{"compound": "parallel bilayer of HfSe2 on ZrSe2 midway between AbC AbC and AbC BcA stacking", "system": "atomic planes listed from the bottom, A/B/C for anions, layers strained to share one in-plane unit cell", "method": "HSE06-D3(BJ) on r2SCAN+rVV10 geometries", "remark": "not checked against measurements", "dipole potential step (upper vacuum relative to lower vacuum) [mV]": 23.4}
{"compound": "R-type WS₂ homobilayer with AbA BcB stacking", "system": "anion sites in capitals, lowest plane first, at a biaxial strain of -4%", "method": "rev-vdW-DF2", "remark": "not checked against measurements", "dipole potential step (upper vacuum relative to lower vacuum) [mV]": -46.4, "interlayer shear phonon frequency with the layers treated as rigid [cm⁻¹]": 16.8, "rigid-layer breathing mode frequency [cm⁻¹]": 29.1, "K-point splitting of the top two valence bands [meV]": 53, "mean on-site electrostatic potential of the top layer with respect to that of the bottom layer [mV]": -44.3}
{"compound": "stack of α-In2Se3 (fourfold side down), α-In2Se3 (fourfold side down) and α-In2Se3 (fourfold side up) (bottom to top) in AbBcA CbBaC AcBbA stacking", "system": "stacking listed bottom to top, anions in uppercase", "method": "LDA", "remark": "not checked against measurements; rough, as the gap is nearly or fully closed", "dipole potential step (upper vacuum relative to lower vacuum) [mV]": -776.6, "2D electric polarization along the upward surface normal [pC/m]": -6.876}
{"compound": "bilayer of WSSe (S-W-Se from the bottom) on MoSSe (S-Mo-Se from the bottom) in AbA BcB stacking", "system": "atomic planes listed from the bottom, A/B/C for anions, layers strained to share one in-plane unit cell", "method": "optB86b-vdW", "remark": "not checked against measurements", "dipole potential step (upper vacuum relative to lower vacuum) [mV]": 1364.3, "interlayer shear phonon frequency with the layers treated as rigid [cm⁻¹]": 18.4, "rigid-layer breathing mode frequency [cm⁻¹]": 29.8}